Crystal	Space group	Functional	Result
CaLa2YBi4	#10	r2SCAN+rVV10	Re(ε) at 633 nm 5.4; imaginary relative permittivity (2nk) at 633 nm 8.2
Sr2CaZn4Ga3	#115	r2SCAN meta-GGA	average Sr Bader charge 1.35 e; average Ca Bader charge 1.26 e; average Zn Bader charge -0.47 e; average Ga Bader charge -0.69 e